Computed values

Calculations on an amorphous SiO₂/HfO₂ stack with an oxide layer whose cations are 50% holmium and 50% molybdenum with DFT-r2SCAN (remark: a learned potential made the glass) yield an extra thickness of 3.47 Å and an energy per cation with respect to the bulk crystalline oxide of -0.233 eV. Calculations on an amorphous SiO₂/HfO₂ stack with an oxide layer whose cations are 75% zirconium and 25% barium with DFT-r2SCAN (remark: a learned potential made the glass) yield an extra thickness of 2.76 Å and an energy per cation with respect to the bulk crystalline oxide of -0.179 eV.